Computed values

According to PBE (216 sites), the singly positively charged ClV defect in cubic SiC with Sn on a back site at a strain of (+2%, −1%, −2%) has a zero-field splitting D of 766.7 MHz, a contact coupling a of ¹³C at C1 of 53.8 MHz and a dipolar coupling b of ¹³C at C1 of 22.1 MHz.